DFT results

Task: estimate the PBEsol result for Si: silicon with 1 Ni, 1 P and 2 H added, and 2 Si removed, structure 84c535.
Answer: ΔE vs. initial structure -0.39 eV